DFT results

Compound & Space group & Theory & Remark & Enthalpy of formation [eV atom⁻¹] \\
\hline
Ca$_2$RuRhO$_6$ & C2/m & WC & doubtful: it includes the strain energy of another functional's geometry & -1.93 \\